Sr2CrWO6 in I4/m
functional: r2SCAN
energy of formation: -2.82 eV/atom

Cr2SnF8 in P-1
functional: r2SCAN
energy of formation: -2.91 eV/atom

Lu3Ni2 in C2/m
functional: r2SCAN
energy of formation: -0.37 eV/atom

PbBe4HfO7 in F-43m
functional: r2SCAN
energy of formation: -2.86 eV/atom

CsBe4P3 in P4/mmm
functional: r2SCAN
energy of formation: -0.46 eV/atom

Tb2Te2S in R-3m
functional: HSE06+D3
energy of formation: -1.78 eV/atom

PbLa2S4 in I-42d
functional: r2SCAN
energy of formation: -1.97 eV/atom

Sr4AcAsSe4 in I4/mmm
functional: r²SCAN+rVV10
energy of formation: -2.25 eV/atom

Li2TaNbO6 in R3
functional: r2SCAN
energy of formation: -2.87 eV/atom

Na3Ga4Nb3N10 in P3m1
functional: r2SCAN
energy of formation: -0.82 eV/atom

Ti4WC4N in Cmcm
functional: r2SCAN
energy of formation: -1.04 eV/atom

ordered In0.5Al0.5O in R-3m
functional: r²SCANh
energy of formation: -2.41 eV/atom

K4Co2W2N7 in P-1
functional: r2SCAN
energy of formation: -0.40 eV/atom

MoPt2 in Immm
functional: r2SCAN
energy of formation: -0.39 eV/atom

YNb3O6 in R-3
functional: r2SCAN
energy of formation: -2.86 eV/atom

Sr2CaHgMo4O16 in P-4
functional: r²SCAN+rVV10
energy of formation: -2.50 eV/atom